Simulation summary

Crystal & System & Method & Remark & Result \\
\hline
Mg-Ge co-doped wurtzite GaN with 16.7% Mg and 16.7% Ge on the cation sites & zero stress, single Ga$_{32}$Mg$_8$Ge$_8$N$_{48}$ SQS, homogeneous polarization switching via the nonpolar h-BN-like phase & r²SCAN+rVV10 & not checked against measurements & energy barrier for polarization reversal 407.6 meV per formula unit; energy difference between the reversed and initial states at fixed dopant positions 1.7 meV per formula unit; c-axis spontaneous polarization, half the polarization change on switching 132.1 μC/cm² \\
Ca-Hf co-doped wurtzite GaN with 8.33% Ca and 8.33% Hf on the cation sites & (0001) epitaxial film, biaxial strain of +2%, alloy modelled by one Ga$_{40}$Ca$_4$Hf$_4$N$_{48}$ SQS, spatially uniform P reversal passing through hexagonal BN-like layers & HSE06 on r²SCAN+rVV10 geometries & not checked against measurements & energy barrier for polarization reversal 357.8 meV per formula unit \\
O-deficient orthorhombic Pca2_1 ZrO$_2$ with uncompensated vacancies on 1.56% of the O sites & (001) film strained -2% biaxially, Zr$_{32}$O$_{63}$ model cell, uniform switching in which each polar layer turns spacer and each spacer turns polar & r²SCAN & not checked against measurements & energy barrier for polarization reversal 42.4 meV per formula unit; energy difference between the reversed and initial states at fixed dopant positions 5.9 meV per formula unit; c-axis spontaneous polarization, half the polarization change on switching 59.4 μC/cm² \\
wurtzite AlN with O on 6.25% of the anion sites and compensating vacancies on 2.08% of the cation sites & (0001) film at +2% biaxial strain, Al47N45O3 cell, lowest unconstrained path found for polarization reversal in 48 formula units & r²SCAN & not checked against measurements & energy barrier for polarization reversal 72.2 meV per formula unit \\
Sn-alloyed polar Pca2₁ Hf$_{0.5}$Zr$_{0.5}$O$_2$ with Sn on 6.25% of cation sites & biaxially strained (0%) (001) film, single Hf$_{15}$Zr$_{15}$Sn$_2$O$_{64}$ SQS, coherent polarization reversal, O-crossing path through Pbcm (cation planes traversed) & HSE06 on r²SCAN+rVV10 geometries & not checked against measurements & energy barrier for polarization reversal 182.8 meV per formula unit \\
HfO$_2$:Y (Pca2₁, 6.25% cation-site substitution, 1.56% of O sites vacant for charge balance) & (111) film, +2% biaxial strain, Hf$_{30}$Y$_2$O$_{63}$ SQS cell, homogeneous polarization switching via the tetragonal phase & r²SCAN+rVV10 & not checked against measurements; the tetragonal structure is distorted & energy barrier for polarization reversal 47.0 meV per formula unit; energy difference between the reversed and initial states at fixed dopant positions 14.2 meV per formula unit; c-axis spontaneous polarization, half the polarization change on switching 43.8 μC/cm²; P$_s$ (⊥ film plane) 24.9 μC/cm² \\
wz-GaN with a cation-site Fe concentration of 4.17% & stress-free, one Ga$_{46}$Fe$_2$N$_{48}$ SQS, most favourable unconstrained ferroelectric reversal path identified in a cell of 48 f.u. & LDA & not checked against measurements & energy barrier for polarization reversal 123.4 meV per formula unit \\
polar orthorhombic (Pca21) ZrO2 with Ce on 12.5% of the cation sites & (001) film at 0% biaxial strain, one quasi-random Zr28Ce4O64 cell, uniform polarization reversal with oxygen crossing the cation planes, through Pbcm & PBEsol & not checked against measurements & energy barrier for polarization reversal 137.9 meV per formula unit; energy difference between the reversed and initial states at fixed dopant positions -0.2 meV per formula unit; c-axis spontaneous polarization, half the polarization change on switching 71.2 μC/cm² \\
polar orthorhombic (Pca21) ZrO2 & (101) film at 0% biaxial strain, uniform polarization reversal with the polar and spacer layers swapping roles & r²SCAN+rVV10 & not checked against measurements; another path to the same state is lower & energy barrier for polarization reversal 75.8 meV per formula unit \\
Ca-Zr co-doped wurtzite AlN with 16.7% Ca and 16.7% Zr on the cation sites & (0001) epitaxial film, biaxial strain of 0%, alloy modelled by one Al$_{32}$Ca$_8$Zr$_8$N$_{48}$ SQS, spatially uniform P reversal passing through hexagonal BN-like layers & r²SCAN & not checked against measurements & energy barrier for polarization reversal 314.6 meV per formula unit; energy difference between the reversed and initial states at fixed dopant positions -15.2 meV per formula unit; c-axis spontaneous polarization, half the polarization change on switching 111.2 μC/cm² \\
ferroelectric orthorhombic HfO$_2$ (space group Pca21) with 3.12% of the anion sites occupied by Se & unstressed, Hf$_{32}$O$_{62}$Se$_2$ simulation cell, polarization switching of 32 f.u. along the lowest unconstrained path identified & PBEsol & not checked against measurements; the path passes a structure below both polar states & energy barrier for polarization reversal 26.4 meV per formula unit \\
wurtzite Al$_{0.75}$Sc$_{0.25}$N with substitutional Ca (4.17% of cations) and substitutional O (4.17% of anions) & stress-free, one Al$_{34}$Sc$_{12}$Ca$_2$N$_{46}$O$_2$ SQS, most favourable unconstrained ferroelectric reversal path identified in a cell of 48 f.u. & PBEsol & not checked against measurements & energy barrier for polarization reversal 65.4 meV per formula unit \\